Q: What does DFT-PBE give for Pb2SnTiO6 [R3m] (remark: doubtful: it includes the strain energy of another functional's geometry)?
A: The energy per atom referenced to the Pmm2 structure is 1.51 meV/atom.

Task: estimate the MACE-MPA-0+D3(BJ) (machine-learned potential) result for PZT 50/50 [R3m].
Answer: energy per atom referenced to the Pmm2 structure -1.84 meV/atom

Q: What does DFT-r2SCAN give for Pb2ZrSnO6 [R3m] (remark: doubtful: it includes the strain energy of another functional's geometry)?
A: The energy per atom referenced to the Pmm2 structure is -23.24 meV/atom.

Q: What does SCAN give for BaSrZr2O6 [P4/mmm] (remark: doubtful: it includes the strain energy of another functional's geometry)?
A: The energy per atom referenced to the Pmm2 structure is -0.30 meV/atom.

Q: What does DFT-PBEsol give for FeCo3 [P4/mmm] (remark: doubtful: it includes the strain energy of another functional's geometry)?
A: The energy per atom referenced to the Pmm2 structure is -16.94 meV/atom.